First-principles data

Crystal & Space group & Case & Theory & Result \\
\hline
In$_3$Na$_5$O$_4$ & Pmm2, #25 & +1% strain along [010], no Poisson relaxation & r2SCAN meta-GGA & average nearest-neighbor distance ⟨d$_{NN}$⟩ 2.248 Å; shortest In–X distance (X in the first shell) 2.139 Å; maximum distance from In to its first-shell neighbors 2.276 Å \\
β-Sn & I41/amd & +2% biaxial strain in the (001) plane, other dimensions held & DFT (PBEsol) & average nearest-neighbor distance ⟨d$_{NN}$⟩ 3.076 Å; shortest Sn–X distance (X in the first shell) 3.076 Å; maximum distance from Sn to its first-shell neighbors 3.163 Å \\
In2O2ClBr & Pmm2 & +0.75% shear strain between [100] and [001] & PBE+D3(BJ) & average nearest-neighbor distance ⟨d$_{NN}$⟩ 2.308 Å; shortest In–X distance (X in the first shell) 2.155 Å; maximum distance from In to its first-shell neighbors 2.268 Å \\
TiSiC$_2$ & P6$_3$mc, #186 & (0001) biaxial strain, ε$_∥$ = +3%, ε$_⊥$ = 0 & DFT (PBEsol) & average nearest-neighbor distance ⟨d$_{NN}$⟩ 1.959 Å; shortest C–X distance (X in the first shell) 1.920 Å; maximum distance from C to its first-shell neighbors 2.079 Å \\